First-principles data

[r2SCAN+rVV10] freestanding (001)-oriented antipolar Pbca HfO₂ thin film with a thickness of 6 cation layers, indexed on a 10.0 × 5.2 × 5.0 Å cell, bare (remark: this method missed its lab check): change from the bulk in the spacing between cation layers 1 and 2 (counted from the surface, mean of both faces) = -9.8 %, change from the bulk in the spacing between cation layers 2 and 3 (counted from the surface, mean of both faces) = 2.0 %, change from the bulk in the spacing between cation layers 3 and 4 (counted from the surface, mean of both faces) = -0.2 %
[r2SCAN+rVV10] free-standing (100) slab of monoclinic (P21/c) ZrO₂ with 6 cation layers, at +3% biaxial strain, bare (remark: this method missed its lab check): change from the bulk in the spacing between cation layers 1 and 2 (counted from the surface, mean of both faces) = -2.3 %, change from the bulk in the spacing between cation layers 2 and 3 (counted from the surface, mean of both faces) = 0.2 %, change from the bulk in the spacing between cation layers 3 and 4 (counted from the surface, mean of both faces) = -0.2 %
[r2SCAN+rVV10] free-standing (001) slab of polar orthorhombic (Pca21) Hf₀.₅Zr₀.₅O₂ with 6 cation layers, polar axis c, Hf and Zr in alternate planes, with 1 × (NH2⁻ added on the positive face and H⁺ added on the negative face) per 26 Å² cell (remark: not checked against measurements): change from the bulk in the spacing between cation layers 1 and 2 (counted from the polarization's positive face) = -4.4 %, change from the bulk in the spacing between cation layers 2 and 3 (counted from the polarization's positive face) = -0.8 %, change from the bulk in the spacing between cation layers 3 and 4 (counted from the polarization's positive face) = -0.7 %, change from the bulk in the spacing between cation layers 4 and 5 (counted from the polarization's positive face) = 0.4 %, change from the bulk in the spacing between cation layers 5 and 6 (counted from the polarization's positive face) = -1.3 %
[r2SCAN+rVV10] substrate-free brookite-type TiO₂ film ((210) orientation, 6 cation layers), indexed on a 9.2 × 5.4 × 5.1 Å cell, bare (remark: this method missed its lab check): change from the bulk in the spacing between cation layers 1 and 2 (counted from the surface, mean of both faces) = -0.2 %, change from the bulk in the spacing between cation layers 2 and 3 (counted from the surface, mean of both faces) = -0.5 %, change from the bulk in the spacing between cation layers 3 and 4 (counted from the surface, mean of both faces) = -0.5 %
[r2SCAN+rVV10] freestanding (110)-oriented cubic fluorite CeO₂ (Fm-3m) film 8 cation layers thick, with 2 HF taken up on each face per 42 Å² cell (remark: not checked against measurements; sensitive to the arrangement of H): change from the bulk in the spacing between cation layers 1 and 2 (counted from the face with the higher vacuum level) = -0.8 %, change from the bulk in the spacing between cation layers 2 and 3 (counted from the face with the higher vacuum level) = 0.5 %, change from the bulk in the spacing between cation layers 3 and 4 (counted from the face with the higher vacuum level) = -0.1 %, change from the bulk in the spacing between cation layers 4 and 5 (counted from the face with the higher vacuum level) = 0.4 %, change from the bulk in the spacing between cation layers 5 and 6 (counted from the face with the higher vacuum level) = -0.9 %, change from the bulk in the spacing between cation layers 6 and 7 (counted from the face with the higher vacuum level) = 2.5 %
[r2SCAN+rVV10] isolated slab of 8 cation layers cut parallel to the (100) plane of β-Ga₂O₃ (space group C2/m), indexed on a 12.2 × 3.0 × 5.8 Å cell, bare (remark: this method missed its lab check): change from the bulk in the spacing between cation layers 1 and 2 (counted from the surface, mean of both faces) = -0.1 %, change from the bulk in the spacing between cation layers 2 and 3 (counted from the surface, mean of both faces) = -1.1 %, change from the bulk in the spacing between cation layers 3 and 4 (counted from the surface, mean of both faces) = -0.1 %, change from the bulk in the spacing between cation layers 4 and 5 (counted from the surface, mean of both faces) = -0.5 %